DFT results

Within r2SCAN meta-GGA, Ti₃Se₃S in P6₃/m is found to have a net moment of 0.00 μB per atom.
Within r2SCAN meta-GGA, ThNiSn in F-43m is found to have a net moment of 0.00 μB per atom.